## AlGaN2(10-10) covered by YGa6
r²SCAN with HSE06 band edges results
remark: this method failed its lab check
n-type Schottky barrier: 1.63 eV
p-type Schottky barrier: 2.56 eV

## NaCl-type NdS(100)/orthorhombic Ta3N5(001)
r²SCAN+rVV10 results
remark: this method failed a lab check: work of separation
work per unit area to separate the interface into two free surfaces: 1.77 J m⁻²